Simulation summary

* pseudowollastonite (CaSiO3) (C2/c): PBE0 formation energy per atom -3.13 eV/atom [experiment: CaSiO3 (β, P-1): formation enthalpy = -1636.8 kJ/mol (298 K)]
* Cd3ZnSe4 (P-43m, No. 215): HSEsol calculated direct band gap 1.59 eV, calculated fundamental gap including spin–orbit effects 1.45 eV, calculated density 5.64 g/cc, decomposition energy ΔE_d (compound minus competing phases) 8 meV atom⁻¹
* NaZn2InTe4 (I-42m, No. 121): r²SCAN with spin-orbit coupling linear-in-k spin-splitting parameter of the conduction band edge from r²SCAN 0.02 eV Å, r2SCAN Rashba fraction of the CBM spin texture 0.00 %, valence-band-edge valley splitting calculated with r²SCAN 0.000 meV
* ZrNbN2 (P63/mmc), (10-11) surface: DFT (r2SCAN) E_surf 1.81 J/m2